When C20H16Cl2O4S2 (P-1) is calculated with r2SCAN+rVV10 shifted to the HSE06 gap, the onset of direct absorption at 1 per μm is 4.22 eV, the calculated onset above band gap is 0.08 eV, the onset of direct absorption at 10 per μm is 4.22 eV, the direct absorption at 589 nm is 0.00 per μm and the efficiency of an ideal solar cell 0.5 μm thick by direct absorption is 0.0 %. When NaCr5Se8 (C2/m) is calculated with HSE, the calculated least direct gap is 1.08 eV. We ran r²SCAN on Au1 Ba2 Sr6 (Fm-3m) and found that its volume is 54.4 Å³/atom. When Dy3 N8 Tb5 (R-3m) is calculated with r2SCAN shifted to the HSE06 gap, the refractive index at long wavelengths is 3.18, the electronic permittivity is 10.1, the refractive index at 589 nm is 2.87, the birefringence at long wavelengths is 0.001, the birefringence at 589 nm is 0.004 and the onset of direct absorption at 1 per μm is 1.08 eV. Experiment gives YOF (orthorhombic) a refractive index of 1.76 (at 589 nm). When cubic yttrium oxyfluoride (F-43m) is calculated with r2SCAN shifted to the HSE06 gap, the refractive index at long wavelengths is 1.78, the electronic permittivity is 3.16, the refractive index at 589 nm is 1.80, the Abbe number is 59, the onset of direct absorption at 1 per μm is 7.57 eV and the calculated onset above band gap is 0.03 eV. When Fr1 H5 N2 (Pnma) is calculated with r²SCAN, the volume is 12.5 Å³/atom. When As2 Ba6 Br3 I1 (C2/m) is calculated with r2SCAN+rVV10, the electrons per atom (filled shells, Ba 5p) is 5.9, the band centre from the Fermi level (filled shells, Ba 5p) is -14.78 eV, the electrons per atom (filled shells, As 4s) is 1.8, the band centre from the Fermi level (filled shells, As 4s) is -10.03 eV, the electrons per atom (filled shells, As 4p) is 5.0 and the band centre from the Fermi level (filled shells, As 4p) is -2.13 eV. When C15H14O3 (Pc) is calculated with r2SCAN+rVV10, the energy above hull is 237 meV/atom, the cohesive energy is 5.05 eV/atom and the density is 1.44 g/cm³.